Computed values

BaZnO2 (barium zinc oxide) in No. 152; r2SCAN+rVV10 (remark: without LO-TO splitting); maximum zone-center phonon frequency (no LO-TO splitting): 639 cm-1
GeLi2MgTe4 in No. 82; HSEsol (remark: without LO-TO splitting); maximum zone-center phonon frequency (no LO-TO splitting): 342 cm-1